Simulation summary

When the reaction O(g) → O(surface) on initially unpassivated platinum (111) surface with oxygen adsorbed to an areal density of 7.5 atoms/nm² (0.80 nm^2 surface supercell) is calculated with rev-vdW-DF2//r2SCAN+rVV10 (remark: r2SCAN+rVV10 missed its lab check; a rebuilt layer, which a real surface needn't reach; r2SCAN+rVV10's magnetism here may be an artefact), the average reaction energy from zero to this coverage is -4.12 eV.

We ran HSE06//r2SCAN+rVV10 on the reaction HF(g) → HF(surface, split or whole) on initially bare MgO(100), after adsorbing 17.0 HF per nm² (1.41 nm² cell) (remark: not checked against measurements; a rebuilt layer, which a real surface needn't reach) and found that its average reaction energy from zero to this coverage is -1.46 eV and its avg. reaction energy, initial coverage 11.4 nm⁻², final coverage as stated is -1.24 eV.

When the reaction OH(surface) + 1/2 F2(g) → F(surface) + 1/2 O2(g) + 1/2 H2(g) on hydroxylated h-La₂O₃(0001) (rearranged, surface OH) after OH → F substitution at 7.5 nm⁻² (1.20 nm^2 surface supercell) is calculated with r2SCAN+rVV10 (remark: not checked against measurements), the average reaction energy from zero to this coverage is -1.15 eV.

We ran r2SCAN+rVV10 on the reaction Cl(g) → Cl(surface) on TiN(111), with a full layer of O in the places of the next N, after adsorbing 6.5 Cl per nm² (0.93 nm² cell) (remark: not checked against measurements; a rebuilt layer, which a real surface needn't reach) and found that its average reaction energy from zero to this coverage is -3.02 eV.

We ran RPBE//r2SCAN+rVV10 on the reaction 1/2 Cl2(g) → Cl(surface) on initially unpassivated palladium (110) surface with chlorine adsorbed to an areal density of 18.7 atoms/nm² (0.86 nm^2 surface supercell) (remark: r2SCAN+rVV10 missed its lab check; a rebuilt layer, which a real surface needn't reach; its electronic state is in doubt; r2SCAN+rVV10's magnetism here may be an artefact) and found that its average reaction energy from zero to this coverage is -0.76 eV and its avg. reaction energy, initial coverage 14.0 nm⁻², final coverage as stated is -0.39 eV.

We ran (RPA+rSE)@PBEsol//r2SCAN+rVV10 on the reaction N(surface) + 3 HCl(g) → 3 Cl(surface) + NH3(g) on rearranged, initially bare β-Si₃N₄(0001) with 2.0 N/nm² each replaced by 3 Cl (1.50 nm^2 surface supercell) (remark: not checked against measurements; a rebuilt layer, which a real surface needn't reach; its edge-sharing tetrahedra may be unusually reactive) and found that its average reaction energy from zero to this coverage is -7.14 eV.

We ran rev-vdW-DF2//r2SCAN+rVV10 on the reaction OH(surface) + HBr(g) → Br(surface) + H2O(g) on hydroxylated wurtzite ZnO(0001) (5.6 bridging OH/nm²) with 0.9 OH/nm² exchanged for Br (1.08 nm^2 surface supercell) (remark: not checked against measurements; a rebuilt layer, which a real surface needn't reach; the polar slab has an unscreened field) and found that its average reaction energy from zero to this coverage is -1.36 eV.

We ran RPBE//r2SCAN+rVV10 on the reaction F(g) → F(surface) on initially unpassivated aluminum (110) surface with fluorine adsorbed to an areal density of 6.7 atoms/nm² (0.90 nm^2 surface supercell) (remark: r2SCAN+rVV10 missed its lab check; a rebuilt layer, which a real surface needn't reach) and found that its average reaction energy from zero to this coverage is -5.23 eV.

We ran RPBE//r2SCAN+rVV10 on the reaction 1/2 H2(g) → H(surface) on initially unpassivated nickel (110) surface with hydrogen adsorbed to an areal density of 8.8 atoms/nm² (0.68 nm^2 surface supercell) (remark: r2SCAN+rVV10 missed its lab check; its electronic state is in doubt) and found that its average reaction energy from zero to this coverage is -0.23 eV and its avg. reaction energy, initial coverage 5.9 nm⁻², final coverage as stated is -0.19 eV.

When the reaction O(surface) + H2S(g) → S(surface) + H2O(g) on initially bare bixbyite In2O3(111), after replacing 6.8 O per nm² by S (1.78 nm^2 surface supercell) is calculated with r2SCAN+rVV10 (remark: not checked against measurements), the average reaction energy from zero to this coverage is -0.82 eV and the avg. reaction energy, initial coverage 5.1 nm⁻², final coverage as stated is -0.25 eV.

We ran rev-vdW-DF2//r2SCAN+rVV10 on the reaction HCl(g) → HCl(surface, split or whole) on AlN(10-10), with one NH2 on each top Al and one H on each top N, after adsorbing 8.6 HCl per nm² (0.93 nm^2 surface supercell) (remark: not checked against measurements) and found that its average reaction energy from zero to this coverage is -1.36 eV and its avg. reaction energy, initial coverage 6.5 nm⁻², final coverage as stated is -1.41 eV.

When the reaction O(surface) + 2 HF(g) → 2 F(surface) + H2O(g) on rearranged form of amorphous HfO2 with F, after replacing 2.5 O per nm² by 2 F each (1.20 nm² cell) is calculated with (RPA+rSE)@PBEsol//r2SCAN+rVV10 (remark: not checked against measurements; a rebuilt layer, which a real surface needn't reach; one patch of a glass that a learned potential made; rSE may overbind here; the slab may be too thin), the average reaction energy from zero to this coverage is -1.66 eV.

We ran RPBE//r2SCAN+rVV10 on the reaction 1/2 F2(g) → F(surface) on 0.25 ML O(hcp)-(2×2)/Ru(0001) + 7.9 F(ads) per nm² (1.01 nm^2 surface supercell) (remark: r2SCAN+rVV10 missed its lab check) and found that its average reaction energy from zero to this coverage is -2.52 eV and its avg. reaction energy, initial coverage 4.0 nm⁻², final coverage as stated is -2.38 eV.

We ran HSE06//r2SCAN+rVV10 on the reaction HBr(g) → HBr(surface, split or whole) on anatase TiO₂(101) with 1.7 HBr per nm² adsorbed on the clean surface (1.16 nm^2 surface supercell) (remark: not checked against measurements) and found that its average reaction energy from zero to this coverage is -0.97 eV and its avg. reaction energy, initial coverage 0.9 nm⁻², final coverage as stated is -1.10 eV.

When the reaction HCl(g) → HCl(surface, split or whole) on GaN (0001) face bearing H₂O on one in four first-layer Ga atoms and OH on all the others, once it has adsorbed 7.6 HCl/nm² (1.05 nm^2 surface supercell) is calculated with r2SCAN+rVV10 (remark: not checked against measurements; a rebuilt layer, which a real surface needn't reach; the polar slab has an unscreened field; the starting surface has a lower form), the average reaction energy from zero to this coverage is -1.07 eV and the avg. reaction energy, initial coverage 5.7 nm⁻², final coverage as stated is 0.00 eV.

We ran RPBE//r2SCAN+rVV10 on the reaction Cl(g) → Cl(surface) on rearranged form of bare C54-TiSi2(001), after adsorbing 0.6 Cl per nm² (1.57 nm^2 surface supercell) (remark: not checked against measurements; a rebuilt layer, which a real surface needn't reach) and found that its average reaction energy from zero to this coverage is -3.33 eV.